Calculations on MgAgCl<sub>3</sub> (space group R-3) (+1.5% biaxial strain in the (0001) plane) with PBEsol+D3(BJ) (remark: doubtful: it relaxed to a cell whose proportions differ from the given one's by over 8%) yield an avg. in-plane stress (+ = tension) of 1.226 GPa.
With TM, we obtain for zinc-blende SnGe (+3% biaxial strain in the (001) plane) (remark: doubtful: the differences between the cells may be largely numerical noise or rounding) an avg. in-plane stress (+ = tension) of 1.988 GPa.
Calculations on TaWSe<sub>3</sub>S (space group Pm) (-0.75% biaxial strain in the (001) plane) with HSE06+D3(BJ) yield an avg. in-plane stress (+ = tension) of -2.143 GPa.
Calculations on BeHg3S4 (space group I-42m) (+1% biaxial strain in the (001) plane, other dimensions held) with GGA-PBEsol yield an avg. in-plane stress (+ = tension) of 1.405 GPa.
With GGA-PBEsol, we obtain for O3-NaCoO<sub>2</sub> (-2% biaxial strain in the (0001) plane) (remark: doubtful) an avg. in-plane stress (+ = tension) of -7.880 GPa.
Calculations on Ti2Bi (space group I4/mmm) (+2% biaxial strain in the (100) plane) with HISS yield an avg. in-plane stress (+ = tension) of 2.641 GPa.
Calculations on triclinic CaGe<sub>2</sub>O<sub>5</sub> (+2% biaxial strain in the (100) plane, other dimensions held) with GGA-PBEsol yield an avg. in-plane stress (+ = tension) of 6.225 GPa.